| Crystal | Symmetry | Functional | Thermopower S (undoped, best-conducting direction, 600 K) [μV K⁻¹] | Thermopower S (undoped, best-conducting direction, 900 K) [μV K⁻¹] | Intrinsic Seebeck coefficient along the second most conductive axis at 600 K [μV K⁻¹] | Intrinsic Seebeck coefficient along the second most conductive axis at 900 K [μV K⁻¹] | Seebeck coefficient S of the undoped material at 600 K along the principal axis of lowest conductivity [μV K⁻¹] | Seebeck coefficient S of the undoped material at 900 K along the principal axis of lowest conductivity [μV K⁻¹] |
|---|---|---|---|---|---|---|---|---|
| monoclinic indium(II) selenide | C2/m | r2SCAN + SOC | -192 | -183 | -116 | -115 | -276 | -285 |